Calculated properties

At the one-shot HSE06 on r²SCAN+rVV10 orbitals and geometries level, a free-standing (001) slab of antipolar orthorhombic (Pbca) Hf₀.₅Zr₀.₅O₂ with 6 cation layers (indexed on a 10.0 × 5.2 × 5.1 Å cell, Hf and Zr in alternate planes, with 2 × (O replaced by NH) on each face per 53 Å² cell) (remark: not checked against measurements; sensitive to the arrangement of H; the k-mesh can miss a band edge) shows an electron affinity (from the bulk band edge, mean of both faces) of 2.11 eV.